DFT results

According to HSE, platinum hopping between interstitial positions in zinc-blende indium phosphide (path: the lowest for long-range travel, charge 0) has a migration barrier of 0.90 eV.
At the GGA-PBEsol level, diffusion of the pair of substitutional O and a vacancy on N sites along the Σ7 (21-30) twin boundary in WC-type TaN (remark: not checked against measurements) shows a ΔE_m ([0001]) of 3.70 eV, a ΔE_m ([4-510]) of 4.80 eV, a minimum migration barrier over directions, relative to the bulk value of 0.04 eV and a migration barrier in the easiest direction minus the bulk's, plus the segregation energy of -4.14 eV.
At the RPBE on r2SCAN geometries level, K migration by the interstitial mechanism in Ta4N5 [I4/m] (remark: not checked against measurements) shows an E_m (3D) of 5.01 eV and a solution energy at the highest saddle point, relative to bulk K of 9.66 eV.
According to r²SCAN, vanadium diffusion by exchange with a vacancy in Os-Al compound OsAl [Pm-3m] (from substitutional V on the Os sublattice plus an Os vacancy, the most stable pair having V on an Al site) (remark: not checked against measurements; an upper bound; activation energies built on it missed their lab check) has an E_m (3D) of 2.98 eV and a highest transition-state energy among the impurity hops, referenced to the ground-state impurity–vacancy complex of 2.10 eV.
At the optB86b-vdW on r2SCAN geometries level, cadmium hopping between interstitial positions in titanium diboride [P6/mmm] (remark: not checked against measurements) shows a migration barrier within the (001) plane of 2.54 eV, an E_m (3D) of 3.00 eV, a ΔE (true interstitial − most stable form, on a host atom's site) of 2.28 eV and an interstitial migration energy E_m along a path that never takes a substitutional site of 0.26 eV.
At the RPBE on r2SCAN geometries level, antimony diffusion by exchange with a vacancy in titanium carbide [Fm-3m] (substitutional on the C site, paired with V_C) (remark: not checked against measurements; activation energies built on it missed their lab check) shows an E_m (3D) of 2.67 eV and a highest transition-state energy among the impurity hops, referenced to the ground-state impurity–vacancy complex of 1.73 eV.
At the RPBE on r2SCAN geometries level, Rh migration by the vacancy mechanism in Ru2Al3 [I4/mmm] (starting from Rh on Al's site and a vacancy of Al, whose lowest pair has Rh moved to Ru's site) (remark: not checked against measurements; an upper bound; activation energies built on it missed their lab check) shows a migration barrier within the (001) plane of 1.34 eV, an upper limit on the migration energy for diffusion in all three dimensions of 3.29 eV and a highest transition-state energy among the impurity hops, referenced to the ground-state impurity–vacancy complex of 1.23 eV.
At the RPBE level, diffusion of the pair of substitutional P and a vacancy on Ti sites along the (113) twin boundary in C54 TiSi2 (with a the shortest axis and c the longest) (remark: not checked against measurements; a lower path may exist) shows a ΔE_m ([1-10]) of 3.60 eV.
At the HSE level, platinum hopping between interstitial positions in B1 magnesium oxide (path: the lowest for long-range travel, charge 0) (remark: not checked against measurements) shows a migration barrier of 0.88 eV, a migration volume ΔV_m = ∂E_m/∂P of 0.2 Å3, a minimum ∂E_m/∂ε_biax over orientations, (001) plane, tensile strain positive of -39 meV/%, a dE_m/dε for in-plane biaxial strain, (001) plane (ε > 0 in tension, max. over orientations) of 67 meV/%, a min. dE_m/dε over orientations (uniaxial stress ∥ [110], tensile ε > 0) of -34 meV/% and a maximum strain derivative of the migration barrier over orientations, uniaxial stress along [110] (tensile strain positive) of 66 meV/%.
At the RPBE on r2SCAN geometries level, Sb migration by the vacancy mechanism in Hf [P63/mmc] (on Hf's site, paired with a vacancy of Hf) (remark: not checked against measurements) shows a migration barrier within the (001) plane of 0.94 eV, an upper limit on the migration energy for diffusion in all three dimensions of 1.07 eV, a highest transition-state energy among the impurity hops, referenced to the ground-state impurity–vacancy complex of 0.82 eV and a vacancy–solute binding energy, positive for attraction of 0.26 eV.
At the RPBE level, diffusion of the pair of substitutional Cl and a vacancy on Ru sites in bulk CsCl-type RuAl (remark: not checked against measurements) shows a migration energy of 2.15 eV.
According to r²SCAN, antimony diffusion by exchange with a vacancy in titanium aluminum nitride Ti2AlN [P6_3/mmc] (substitutional on the Al site, paired with V_Al) (remark: not checked against measurements; activation energies built on it missed their lab check) has a migration barrier within the (001) plane of 0.81 eV and a highest transition-state energy among the impurity hops, referenced to the ground-state impurity–vacancy complex of 0.52 eV.
At the optB86b-vdW on r2SCAN geometries level, osmium diffusion by exchange with a vacancy in tungsten carbide [P-6m2] (substitutional on the C site, paired with V_C) (remark: not checked against measurements; an upper bound; activation energies built on it missed their lab check) shows a migration barrier within the (001) plane of 3.81 eV, an upper limit on the migration energy for diffusion in all three dimensions of 4.99 eV and a highest transition-state energy among the impurity hops, referenced to the ground-state impurity–vacancy complex of 3.49 eV.
At the optB86b-vdW on r2SCAN geometries level, silver diffusion by exchange with a vacancy in nickel disilicide [Fm-3m] (starting from Ag_Ni + V_Ni, lowest-energy pair with Ag moved to the Si site) (remark: not checked against measurements; an upper bound; activation energies built on it missed their lab check) shows an E_m (3D) of 3.16 eV and a highest transition-state energy among the impurity hops, referenced to the ground-state impurity–vacancy complex of 2.97 eV.
At the optB86b-vdW on r2SCAN geometries level, Fe migration by the interstitial mechanism in RhSi [Pnma] (axes b < a < c) (remark: not checked against measurements) shows a migration barrier E_m (∥ [010]) of 1.61 eV, a migration barrier within the (100) plane of 2.02 eV, an E_m (3D) of 2.25 eV and a solution energy at the highest saddle point, relative to bulk Fe of 3.58 eV.
According to PBEsol on r2SCAN geometries, tantalum hopping between interstitial positions in palladium silicide [P-62m] (remark: not checked against measurements) has a migration barrier E_m (∥ [001]) of 2.59 eV, an upper limit on the migration energy for diffusion in all three dimensions of 3.59 eV and a solution energy at the highest saddle point, relative to bulk Ta of 4.10 eV.
At the r²SCAN level, diffusion of the Al vacancy along the coincidence interface of Al-terminated θ-CuAl2(001) with N-terminated WC-type TaN(0001) (matched at 3:15 surface cells, rotated by 15°, TaN strained by 0.1% and -3.7%) (remark: this method missed its lab check; an idealized interface) shows a ΔE_m ([010]) of 1.49 eV, a ΔE_m ([-100]) of 1.49 eV, a minimum migration barrier over directions, relative to the bulk value of 0.94 eV and a migration barrier in the easiest direction minus the bulk's, plus the segregation energy of -0.10 eV.
According to optB86b-vdW on r2SCAN geometries, nickel diffusion by exchange with a vacancy in zirconium carbide [Fm-3m] (substitutional on the Zr site, paired with V_Zr) (remark: not checked against measurements; a lower path may be missing; activation energies built on it missed their lab check) has an E_m (3D) of 4.42 eV and a highest transition-state energy among the impurity hops, referenced to the ground-state impurity–vacancy complex of 3.43 eV.
At the DD-PBE0 level, diffusion of the O self-interstitial along the (100) twin boundary in monoclinic HfO2 (charge state -2) (remark: the same calculation in r2SCAN missed its lab check; no finite-size charge correction) shows a ΔE_m ([010]) of 0.61 eV, a ΔE_m ([001]) of 0.22 eV and a minimum migration barrier over directions, relative to the bulk value of -0.02 eV.
At the r²SCAN level, diffusion of the Ti self-interstitial along the Σ3 (111)[1-10] symmetric tilt grain boundary in rock-salt TiN (remark: not checked against measurements) shows a ΔE_m ([1-10]) of 0.99 eV, a ΔE_m ([11-2]) of 0.99 eV, a minimum migration barrier over directions, relative to the bulk value of 0.83 eV and a migration barrier in the easiest direction minus the bulk's, plus the segregation energy of -0.83 eV.
At the HSE level, diffusion of arsenic-site selenium via arsenic vacancies in CuAu-type In0.5Ga0.5As (an ordered alloy, path: the lowest for long-range travel within one plane, charge +2) (remark: the pair may not be bound; not checked against measurements) shows a migration barrier of 2.51 eV.
According to RPBE on r2SCAN geometries, iron hopping between interstitial positions in tungsten disilicide [I4/mmm] (remark: not checked against measurements; a lower path may be missing) has a migration barrier E_m (∥ [001]) of 2.95 eV and an E_m (3D) of 3.18 eV.
According to PBEsol on r2SCAN geometries, In migration by the interstitial mechanism in Nb2N [P-31m] (remark: not checked against measurements; a lower, disordered structure isn't counted) has a migration barrier within the (001) plane of 0.53 eV, an E_m (3D) of 2.06 eV, a solution energy at the highest saddle point, relative to bulk In of 9.17 eV, a ΔE (true interstitial − most stable form, on a host atom's site) of 0.00 eV and an interstitial migration energy E_m along a path that never takes a substitutional site of 0.53 eV.
At the r²SCAN level, diffusion of the interstitial B in bulk tetragonal MoSi2 (remark: this method missed its lab check) shows a migration energy of 2.15 eV.
At the optB86b-vdW on r2SCAN geometries level, yttrium diffusion by exchange with a vacancy in ruthenium [P6_3/mmc] (substitutional on the Ru site, paired with V_Ru) (remark: not checked against measurements) shows a migration barrier within the (001) plane of 2.31 eV, an upper limit on the migration energy for diffusion in all three dimensions of 2.31 eV and a vacancy–solute binding energy, positive for attraction of 0.90 eV.
According to optB86b-vdW on r2SCAN geometries, gallium hopping between interstitial positions in tungsten mononitride [Pm-3m] (remark: not checked against measurements) has an E_m (3D) of 5.24 eV and a solution energy at the highest saddle point, relative to bulk Ga of 6.68 eV.
According to optB86b-vdW on r2SCAN geometries, Pd migration by the vacancy mechanism in V2N [P-31m] (on V's site, paired with a vacancy of V) (remark: not checked against measurements; activation energies built on it missed their lab check) has an E_m (3D) of 2.68 eV and a highest transition-state energy among the impurity hops, referenced to the ground-state impurity–vacancy complex of 0.90 eV.
According to optB86b-vdW on r2SCAN geometries, lithium diffusion by exchange with a vacancy in platinum dialuminide [Fm-3m] (substitutional on the Al site, paired with V_Al) (remark: not checked against measurements; activation energies built on it missed their lab check) has an E_m (3D) of 0.89 eV and a highest transition-state energy among the impurity hops, referenced to the ground-state impurity–vacancy complex of 0.23 eV.
At the GGA-PBEsol level, sulfur hopping between interstitial positions in argutite (germanium dioxide) (path: the lowest for long-range travel along one line, charge 0) (remark: not checked against measurements) shows a migration barrier of 0.68 eV.
According to RPBE on r2SCAN geometries, zinc diffusion by exchange with a vacancy in ditantalum nitride [P-31m] (substitutional on the Ta site, paired with V_Ta) (remark: not checked against measurements; activation energies built on it missed their lab check) has a migration barrier within the (001) plane of 3.39 eV, an upper limit on the migration energy for diffusion in all three dimensions of 3.69 eV and a highest transition-state energy among the impurity hops, referenced to the ground-state impurity–vacancy complex of 0.40 eV.
At the PBEsol on r2SCAN geometries level, Fe migration by the vacancy mechanism in TiAlN2 [I41/amd] (an ordered alloy, on N's site, paired with a vacancy of N) (remark: not checked against measurements; a lower path may be missing; activation energies built on it missed their lab check) shows an E_m (3D) of 3.20 eV and a highest transition-state energy among the impurity hops, referenced to the ground-state impurity–vacancy complex of 3.20 eV.
At the RPBE on r2SCAN geometries level, antimony diffusion by exchange with a vacancy in scandium trialuminide [Pm-3m] (substitutional on the Al site, paired with V_Al) (remark: not checked against measurements; activation energies built on it missed their lab check) shows an E_m (3D) of 1.06 eV and a highest transition-state energy among the impurity hops, referenced to the ground-state impurity–vacancy complex of 0.87 eV.